{"compound": "(110)-oriented boron nitride surface", "space_group": "F-43m", "system": "15.3 Å film", "method": "PET-OMAD-S (machine-learned potential)", "surface formation energy [J/m^2]": 3.03}